First-principles data

Compound & Symmetry & Case & Theory & Result \\
\hline
Zr$_{6}$CO(01$\bar{1}$2) surface & #155 & - & r2SCAN & surface energy γ 1.9 J/m² \\
Hf-Co-Ga compound Hf$_{3}$Co$_{8}$Ga & #166 & (0001) surface & PET-MAD & non-dissociative H$_{2}$O adsorption energy for structures optimised and evaluated with a machine-learning interatomic potential -1.25 eV \\
barium platinum titanium oxide Ba$_{4}$PtTi$_{3}$O$_{12}$ & #166 & - & r2SCAN & K$_{0}$ 138 GPa \\
SmCoAsO & #129 & - & r2SCAN & G 56 GPa; Young modulus 142 GPa \\